Computed values

hexagonal CoKH3 (space group P63/mmc) by r2SCAN meta-GGA => energy cost of H2 loss 0.30 eV per molecule, weight fraction released as H2 in the first step 1.00 %
SrNiH6 (space group R-3m) by r2SCAN meta-GGA (remark: the crystal is unstable) => energy cost of H2 loss -0.67 eV per molecule
tetragonal potassium aluminium hydride (space group P4/mmm) by r2SCAN meta-GGA (remark: the crystal is unstable) => energy cost of H2 loss 0.20 eV per molecule
monoclinic Na2H5B (space group Cm) by r2SCAN meta-GGA (remark: the crystal is unstable) => energy cost of H2 loss 0.64 eV per molecule
tetragonal CeSrH4 (space group P4/mmm) by r2SCAN meta-GGA (remark: the crystal is unstable) => energy cost of H2 loss 1.75 eV per molecule
LiBeH3 (space group C2) by r2SCAN meta-GGA (remark: the crystal is unstable) => energy cost of H2 loss 0.15 eV per molecule
monoclinic trisodium hexahydroaluminate (space group P21/c) by r2SCAN+rVV10 => energy cost of H2 loss 0.65 eV per molecule
orthorhombic BeLiKH4 (space group Pnma) by r2SCAN meta-GGA (remark: the crystal is unstable) => energy cost of H2 loss 0.37 eV per molecule
tetragonal Mg2Cs3H7 (space group I4/mmm) by r2SCAN meta-GGA (remark: the crystal is unstable) => energy cost of H2 loss -0.26 eV per molecule
tetragonal Nb5H4 (space group I4/m) by r2SCAN meta-GGA (remark: the crystal is unstable) => energy cost of H2 loss -0.53 eV per molecule
orthorhombic ordered Na0.8Li0.2H (space group Immm) by r2SCAN meta-GGA (remark: the crystal is unstable) => energy cost of H2 loss 1.02 eV per molecule